vdW-DF2 run on Rh2 Sc1 Si2 in I4/mmm finished: bulk modulus = 136 GPa
PBEsol run on Ge4 Si3 Sn5 in Cm finished: bulk modulus = 57 GPa
SevenNet-0 (machine-learned potential) run on Al3 Cu1 Ga1 In1 S8 in R3m finished: bulk modulus = 82 GPa
PBEsol run on Pd5 Sn1 in R32 finished: bulk modulus = 188 GPa
HSE06 run on RbNaAuBi in Ama2 finished: bulk modulus = 17 GPa
BEEF-vdW run on Se2 Sn1 Sr1 in R-3m finished: bulk modulus = 42 GPa
PET-OMAD-S (machine-learned potential) run on BeCdGe2As4 in I-4 finished: bulk modulus = 64 GPa
PBEsol run on Ca1 Si1 Zn1 in C2/m finished: bulk modulus = 66 GPa
rVV10 run on VMo2S5Se in P3m1 finished: bulk modulus = 54 GPa
PBEsol run on Br3 Cl3 Ge1 Na1 Sc1 in P1 finished: bulk modulus = 19 GPa
SevenNet-0 (machine-learned potential) run on C1 Nb3 in Immm (remark: doubtful: the cell is unstable against strain in DFT) finished: bulk modulus = 182 GPa
PET-MAD-S 1.6 (machine-learned potential) run on ordered MgSi0.5Ge0.5O3 in C2/m finished: bulk modulus = 201 GPa
PET-OMat-S (machine-learned potential) run on NaPt2Se3 in R-3m finished: bulk modulus = 28 GPa
PBEsol run on Cd1 Hg2 S6 Zn3 in P3m1 finished: bulk modulus = 67 GPa
PBEsol run on Ga1 Hf3 in Pm-3n finished: bulk modulus = 120 GPa
EAM (force field) run on AgCuAl4 in P3m1 finished: bulk modulus = 95 GPa